Crystal & Symmetry & Case & Method & Calculated lowest direct bandgap [eV] \\
\hline
Ga5AlN6 & Cm & at 2.5 GPa & rSCAN & 2.737 \\